With HSE06 hybrid DFT, we obtain for Al4CsGe5InO20Tl4 (P-4) (remark: without LO-TO splitting) a maximum zone-center phonon frequency (no LO-TO splitting) of 963 cm-1.
With r2SCAN+U, we obtain for Ge7Mn6O30Ti5 (P-1) (remark: without LO-TO splitting) a maximum zone-center phonon frequency (no LO-TO splitting) of 862 cm-1.
Calculations on Se2SnSr (R-3m) with r2SCAN meta-GGA (remark: without LO-TO splitting) yield a maximum zone-center phonon frequency (no LO-TO splitting) of 149 cm-1.
With r2SCAN meta-GGA, we obtain for La2O4Sr (Pnma) (remark: without LO-TO splitting) a maximum zone-center phonon frequency (no LO-TO splitting) of 559 cm-1.
With r2SCANh, we obtain for Ge2In4MgN8Zn (Pm) (remark: without LO-TO splitting) a maximum zone-center phonon frequency (no LO-TO splitting) of 732 cm-1.
With PBE0, we obtain for LiO6ScTi2 (R-3) (remark: without LO-TO splitting) a maximum zone-center phonon frequency (no LO-TO splitting) of 715 cm-1.
With r2SCAN meta-GGA, we obtain for NaLuF4 (sodium lutetium fluoride) (P4/nbm) (remark: without LO-TO splitting) a maximum zone-center phonon frequency (no LO-TO splitting) of 479 cm-1.
With r2SCAN meta-GGA, we obtain for BeF4LiNa (I-4) (remark: without LO-TO splitting) a maximum zone-center phonon frequency (no LO-TO splitting) of 797 cm-1.
Calculations on AgIn2NaO4 (P6_3/mmc) with r2SCAN meta-GGA (remark: without LO-TO splitting) yield a maximum zone-center phonon frequency (no LO-TO splitting) of 646 cm-1.
Calculations on Cu2Gd2O10Sm2Ti (P2_1/c) with r2SCAN+U (remark: without LO-TO splitting) yield a maximum zone-center phonon frequency (no LO-TO splitting) of 729 cm-1.
With HSE06 hybrid DFT, we obtain for Na2Mo2O7 (sodium dimolybdate) (C2/m) (remark: without LO-TO splitting) a maximum zone-center phonon frequency (no LO-TO splitting) of 1002 cm-1.
With PBE0, we obtain for F5LuZn (C2/c) (remark: without LO-TO splitting) a maximum zone-center phonon frequency (no LO-TO splitting) of 585 cm-1.